| Formula | Case | Theory | Remark | Result |
|---|---|---|---|---|
| Ge(110), with one H on each top Ge atom | etch step (*Ge)(*GeH)2GeH + I(g) → (*Ge)(*GeH)2Ge• + HI(g) (I• taking H), 1.36 nm² cell | HSE06-D3(BJ)//r2SCAN+rVV10 with a ωB97M-V cluster correction | r2SCAN+rVV10 missed its lab check on barriers; a barrierless path may exist; a lower path may exist; no saddle was found; semilocal DFT tends to lower or remove radicals' barriers | E_act (adsorbed reactants → TS) 0.30 eV |
| hydroxylated α-cristobalite SiO₂(101) with 4.9 single silanols per nm² | reaction O-Ni(iPr-amd)* + N2H4 → O-Ni(NHNH2)* + HiPr-amd (co-reactant's ligand exchange; following O-H* + Ni(iPr-amd)2 → O-Ni(iPr-amd)* + HiPr-amd; the grafted Ni is bonded to one O and one OH of the surface; iPr-amd = N,N'-diisopropylacetamidinato), A = 1.63 nm² per surface cell | HSE06-D3(BJ)//r2SCAN+rVV10 | r2SCAN+rVV10 missed its lab check on barriers; a higher saddle may lie on the way; a spin crossing wasn't calculated; the reference surface isn't in its lowest form; the reference surface relaxed to a lower form; the surface rearranged as it relaxed | barrier height referenced to the adsorbed state 0.95 eV; TS energy vs. separated reactants -0.03 eV; E_a,rev (from adsorbed products) 0.09 eV |